crystal & system & functional & remark & substrate work function before coating [eV] \\
\hline
clean Al(111) & ordered monolayer of the carboxylic acid C11H5F17O2 (R-COOH → RCOO* + ½ H2, R = 1H,1H,2H,2H-perfluorodecyl), coverage 2.9 molecules nm⁻², 1 per surface cell & optB88-vdW on rev-vdW-DF2 geometries & not checked against measurements; noisy by about 0.05 eV & 4.20 \\